Formula & Symmetry & Case & Functional & Remark & Formation energy E_f [eV] \\
\hline
GaLa2Zn7 & P-4m2 & neutral zinc vacancy (VZn) (site 3 of 5), 30 atoms per supercell, pure elements as reference & optPBE-vdW & doubtful: it includes the strain energy of another functional's geometry & 0.8 \\
Ga5O8Zn & I-4m2 & neutral interstitial hydrogen (H_i), 28 atoms per supercell, pure elements as reference & DFT (PBEsol) & - & 0.5 \\
Al3MnV12 & Pmmm & neutral aluminum vacancy (Vac_Al) (site 2 of 2), 32 atoms per supercell, pure elements as reference & hybrid DFT (HSE06) & doubtful: it includes the strain energy of another functional's geometry & 4.1 \\
CdZnS2 & P-4m2 & neutral Cd vacancy, 32-atom cell, from the pure elements & WC & doubtful: it includes the strain energy of another functional's geometry & 3.9 \\
Sb6SeTe8 & - & neutral tellurium vacancy (VTe) (site 2 of 4) in a sheet, 30 atoms per supercell, pure elements as reference & DFT (LDA) & doubtful: it includes the strain energy of another functional's geometry & 1.5 \\
PdSr4Zn3 & Pmm2 & neutral zinc self-interstitial (Zn_i), 32 atoms per supercell, pure elements as reference & hybrid DFT (HSE06) & doubtful: it includes the strain energy of another functional's geometry & 0.8 \\
Gd4O9Sr3 & R3 & neutral strontium vacancy (VSr) (site 1 of 3), 32 atoms per supercell, pure elements as reference & DFT (PBEsol) & - & 7.3 \\
Al7Co3Ni4 & Pm & neutral cobalt on the nickel site (CoNi) (site 1 of 4), 28 atoms per supercell, pure elements as reference & DFT (LDA) & doubtful: it includes the strain energy of another functional's geometry & 0.2 \\
orthorhombic perovskite lanthanum manganese oxide & - & neutral lanthanum vacancy (VLa), 40 atoms per supercell, pure elements as reference & r²SCAN+rVV10 & - & 7.6 \\
CaH4O4P2 & C2/c & neutral oxygen vacancy (VO) (2-fold site), 44 atoms per supercell, pure elements as reference & SevenNet-l3i5+D3(BJ) (machine-learned potential) & doubtful: it relaxed to a cell whose proportions differ from the given one's by over 8% & 4.3 \\
PtS5Sn3Te3 & Cm & neutral interstitial oxygen (O_i), 24 atoms per supercell, pure elements as reference & DFT (PBEsol) & doubtful: it includes the strain energy of another functional's geometry & -1.2 \\
AgCu2Y5 & I4/mcm & neutral yttrium vacancy (VY) (14-fold site), 32 atoms per supercell, pure elements as reference & hybrid DFT (HSE06) & doubtful: it includes the strain energy of another functional's geometry & 1.0 \\